Calculated properties

Task: estimate the MACE-MPA-0 (machine-learned potential) result for La2RhIn4Pb2 (space group I4/mmm).
Answer: bulk modulus B 61 GPa

Q: What does r2SCAN+rVV10 give for ordered Hf$_{0.5}$Ti$_{0.5}$Te$_2$ (space group P2/c) (remark: doubtful: it includes the strain energy of another functional's geometry)?
A: The enthalpy of formation is -0.9 eV per atom.

Q: What does MACE-MPA-0 (machine-learned potential) give for Ti$_4$Ag$_3$AuGa$_8$ (space group I4/mmm)?
A: The elastic modulus C$_{44}$ is 59.39 GPa, the Poisson's ratio (Hill) is 0.295, the speed of sound (longitudinal, polycrystalline) is 4.630 km s⁻¹, the polycrystalline transverse sound velocity is 2.498 km s⁻¹ and the Debye temperature from elastic wave velocities is 328.4 K.

Q: What does MACE-MPA-0 (machine-learned potential) give for Nb$_7$Co (space group Pm-3)?
A: The enthalpy of formation is 0.1 eV per atom.

Q: What does TASK give for LiTiRhGe (space group F-43m)?
A: The average electron effective mass is 0.71 m_e.

Task: estimate the optPBE-vdW result for Ca2Al3Ga5 (space group Pm).
Answer: enthalpy of formation -0.4 eV per atom

Q: What does r²SCAN give for PbMg$_2$SeTe$_2$ (space group Cm)?
A: The mass density is 4.701 g/cm3, the mean nearest-neighbor separation is 2.721 Å, the a-axis length is 15.38 Å, the unit cell dimension b is 4.457 Å, the lattice constant c is 6.482 Å and the interaxial angle β in the conventional cell is 110.3 deg.

Task: estimate the PET-OMat-S (machine-learned potential) result for Gd$_2$MoO$_6$ (space group I-42m) (under an applied pressure of 4 GPa).
Answer: volume per atom 15 Å³ per atom

Task: estimate the PET-MAD-S 1.6 (machine-learned potential) result for Cd2Zn3SeSTe3 (space group Cm) (Cm order with 56% unlike pairs).
Answer: energy relative to the Cm ordering with 67% unlike pairs 0.491 meV/atom

Task: estimate the SevenNet-l3i5 (machine-learned potential) result for ordered Sn$_{0.5}$Ge$_{0.5}$C$_2$ (space group P-3m1).
Answer: elastic modulus C$_{11}$ 417.2 GPa, elastic modulus C$_{12}$ 178.0 GPa, elastic modulus C$_{13}$ 4.45 GPa, elastic modulus C$_{33}$ 42.54 GPa and elastic modulus C$_{44}$ -13.61 GPa

Task: estimate the CHGNet 0.3.0 (machine-learned potential) result for N-Nb2O5 (space group C2/m) (-1% biaxial strain in the (001) plane).
Answer: strain-induced change in total energy 2.906 meV/atom and mean biaxial stress (tension positive) -3.191 GPa

Q: What does HLE16 give for ordered CaS$_{0.8}$Se$_{0.2}$ (space group C2/m) (shear strain of +2.25% between the [001] and [010] directions)?
A: The computed band gap is 3.2 eV.

Q: What does r²SCAN give for TiV$_2$MoO$_6$ (space group R3) (remark: doubtful)?
A: The reflectance R at λ = 589 nm is 39.09 %, the n at 589 nm is 2.715, the extinction coefficient at 589 nm is 2.007, the n at 193 nm is 2.193 and the extinction coefficient at 193 nm is 0.913.

Q: What does HSE give for MoMn$_2$Al$_5$ (space group I4/mmm)?
A: The density of states N(E) averaged over approximately E$_F$ ± 0.2 eV is 0.299 states/eV per atom, the spin polarisation in the vicinity of the Fermi level is -15.45 % and the maximum site-projected spin moment is 3.651 Bohr magnetons.

Task: estimate the rigid-ion Morse (force field) result for GeSiO4 (space group I41md) (-1.5% biaxial strain in the (001) plane).
Answer: strain-induced change in total energy 5.947 meV/atom and mean biaxial stress (tension positive) -7.353 GPa

Task: estimate the GGA-PBEsol result for AgAu3Al4O8 (space group R-3m).
Answer: volume per atom 11 Å³ per atom